Simulation summary

Task: estimate the r²SCAN result for Ra₂InO₃Cl (P4/nmm).
Answer: splitting of the top two valence bands 0.00 eV

Q: What does r²SCAN+rVV10 give for Rb₄As₂S₅ (Cm)?
A: The splitting of the top two valence bands is 0.13 eV.

Q: What does r²SCAN give for AgMgRhCl₆ (P-31c)?
A: The splitting of the top two valence bands is 0.00 eV.

Q: What does r²SCAN+rVV10 give for CsHoZnSe₃ (Cmcm)?
A: The splitting of the top two valence bands is 0.08 eV.

Q: What does r²SCAN+rVV10 give for K2CeCdS4 (P2/m)?
A: The splitting of the top two valence bands is 0.18 eV.

Q: What does r²SCAN+rVV10 give for FrLiMgSe2 (I-4m2)?
A: The splitting of the top two valence bands is 0.00 eV.

Task: estimate the r²SCAN+rVV10 result for C₂₂H₁₈Cr₂HgO₁₀ (P-1).
Answer: splitting of the top two valence bands 0.07 eV

Task: estimate the r²SCAN+rVV10 result for BiAuF₈ (P2₁/m).
Answer: splitting of the top two valence bands 0.16 eV

Task: estimate the r²SCAN+rVV10 result for Ca₂PbHgCl₈ (P2/m).
Answer: splitting of the top two valence bands 0.51 eV

Task: estimate the r²SCAN+rVV10 result for K5AuO2I2 (Pbam).
Answer: splitting of the top two valence bands 0.00 eV

Q: What does r²SCAN+rVV10 give for Rb2CdSnTe4 (I-42m)?
A: The splitting of the top two valence bands is 0.00 eV.

Q: What does r²SCAN give for NaWSbO₆ (Imma)?
A: The splitting of the top two valence bands is 0.00 eV.